Computed values

## Al3PAs2 (space group I-4m2), +2.25% uniaxial strain along [100], other dimensions held
PBE+D3(BJ) results
strain-induced change in total energy: 4.864 meV/atom
longitudinal stress in uniaxial tension (+) or compression (−): 3.096 GPa

## CuInBr2I2 (space group P2/m, #10)
MACE-MPA-0+D3(BJ) (machine-learned potential) results
volume: 29.6 A^3/atom

## Ba2ZrPbO6 (space group P4/mmm)
PBEsol results
E_form: -2.59 eV/atom

## Ag4Cu3In3 (space group Amm2, #38), at 10 gigapascals
PBEsol results
lattice parameter a: 4.561 angstrom
b lattice parameter: 2.848 angstrom
lattice parameter c: 23.89 angstrom
mass per unit volume: 10.34 g cm⁻³
average nearest-neighbor distance ⟨dNN⟩: 2.693 angstrom

## In2Al2AsSb3 (space group Pmm2, #25)
SevenNet-l3i5 (machine-learned potential) results
isotropic shear modulus μ (Hill approximation): 17.25 GPa
E_VRH: 45.86 GPa
Poisson's ratio νH in the Hill approximation: 0.329
HV (empirical estimate): 2.605 GPa
longitudinal wave speed cL in a polycrystal: 3.760 km/s
transverse sound velocity vt of the polycrystalline aggregate: 1.898 km/s

## B1 silver chloride, +1.6% axial strain in the [001] direction
GLLB-SC results
calculated E_gap: 2.32 eV
experimental value: unstrained AgCl (face-centred cubic, Fm-3m): band gap 3.3 eV

## Zn2InAl3O8 (space group R-3m, #166), shear strain of +1.2% between the [1-100] and [0001] directions
PBEsol results
me*: 0.30 m_e

## Zn4SnSiO8 (space group F-43m, #216)
SevenNet-l3i5 (machine-learned potential) results
E_form: -1.64 eV/atom

## hexagonal Laves phase NbFe2, (0001)-plane biaxial strain: +1%
PBE results
lattice parameter a: 4.842 angstrom
lattice parameter c: 7.778 angstrom
mass per unit volume: 8.604 g cm⁻³
average nearest-neighbor distance ⟨dNN⟩: 2.530 angstrom
minimum first-shell distance around Nb: 2.794 angstrom
d_max from Nb to its first coordination shell: 2.958 angstrom
experimental value: unstrained NbFe2 (MgZn2 type (C14), P63/mmc): a = 4.838, c = 7.889 Å

## HfSnO4 (space group P21212, #18)
TPSS results
remark: doubtful: it includes the strain energy of another functional's geometry
E_form: -2.63 eV/atom

## SnGe5 (space group P3m1, #156)
PBE results
lattice parameter a: 4.184 angstrom
lattice parameter c: 10.27 angstrom
mass per unit volume: 5.138 g cm⁻³
average nearest-neighbor distance ⟨dNN⟩: 2.525 angstrom
minimum first-shell distance around Ge: 2.491 angstrom
d_max from Ge to its first coordination shell: 2.683 angstrom

## SrAl2ZrO6 (space group P4/mmm, #123)
rSCAN results
me*: 0.65 m_e

## Ru6Ge2Si (space group P-6)
PBEsol results
mass per unit volume: 10.39 g cm⁻³
average nearest-neighbor distance ⟨dNN⟩: 2.405 angstrom
lattice parameter a: 6.137 angstrom
lattice parameter c: 3.819 angstrom
d_avg (Ru site to first-shell neighbours): 2.668 angstrom

## ZrTa2C3 (space group P-3m1, #164)
LDA results
DOS within ~0.2 eV of EF: 0.288 states/eV per atom

## WMo2S6, nanosheet
PBE results
E_vac − E_CBM: 4.15 eV

## lead(II) iodide, nanosheet
LDA results
E_vac − E_VBM: 6.37 eV